With HSE06, we obtain for RbNa₂CeBr₆ in R3 a largest sphere-integrated Ce moment magnitude of 0.99 μB.
With HSE06, we obtain for Ag₂FeI₄ in I-42m a largest sphere-integrated Fe moment magnitude of 3.60 μB.